DFT results

| Crystal | Symmetry | Functional | Remark | Bulk modulus [GPa] |
|---|---|---|---|---|
| SnPb2CGe2 | I-4m2 | r²SCAN | - | 56 |
| ZrAu4Zn3 | P4/mmm | GGA-PBEsol | - | 140 |
| MgTa2S6 | C2/m | r²SCAN | - | 26 |
| YV2Al4 | I4/mmm | MACE-MPA-0 (machine-learned potential) | - | 104 |
| Li2MgThTe4 | P2/m | CAM-B3LYP | - | 32 |
| Cd4SSe2Te | Amm2 | PET-OMat-S+D3(BJ) (machine-learned potential) | - | 48 |
| ordered In0.5Ga0.5Br3 | C2 | rVV10 | - | 18 |
| TaMoRu4Rh2 | P4/mmm | GGA-PBEsol | - | 309 |
| Pd9CdIn2 | P-3m1 | PET-MAD-S 1.6 (machine-learned potential) | - | 138 |
| Zr2As | P-62m | HSE | - | 140 |
| Y6As2PSb3 | C2/m | GGA-PBEsol | - | 75 |
| ZrWSe2Te2 | P3m1 | optB88-vdW | - | 32 |
| AgPbTeF | P4/nmm | GGA-PBEsol | - | 59 |
| Hf3NbN4 | P-6m2 | MACE-MPA-0 (machine-learned potential) | - | 290 |
| Sr3CaCl8 | Pm-3m | PET-OMat-S (machine-learned potential) | - | 36 |
| Zr3GeO8 | P-43m | rigid-ion Morse (force field) | - | 256 |
| Ag2ZnPbTe4 | I-42m | SevenNet-l3i5 (machine-learned potential) | - | 30 |
| YAlN2 | C2/m | r²SCAN | - | 131 |
| Sr2CrO2Cl2 | I4/mmm | SevenNet-l3i5 (machine-learned potential) | not the ground state | 62 |
| Sn3PbS8 | R-3 | PET-OMat-S (machine-learned potential) | - | 39 |
| SnGe5Se5Te | P3m1 | GGA-PBEsol | - | 47 |
| YScCd | I4mm | HSEsol | - | 61 |
| RaBaSe2 | R-3m | GGA-PBEsol | - | 39 |
| MgCd3SeTe3 | P3m1 | PET-MAD-S 1.6 (machine-learned potential) | - | 39 |
| NiP2 | Pnnm | PET-OMAD-S (machine-learned potential) | - | 138 |
| Na2ThAu2Se4 | C2/m | GGA-PBEsol | - | 36 |
| Hf2MoPd | Fm-3m | DFT-LDA | - | 191 |
| ZnCd3SSe2Te | P1 | PET-OMat-S (machine-learned potential) | - | 46 |
| CsRb5Au4I2 | C2 | MACE-MPA-0 (machine-learned potential) | - | 11 |
| BeAg2SnS4 | I-4 | GGA-PBEsol | - | 71 |
| HfNb2TaC4 | P2/m | PET-OMat-S (machine-learned potential) | - | 277 |
| In4Al2AsP5 | P3m1 | GGA-PBEsol | - | 70 |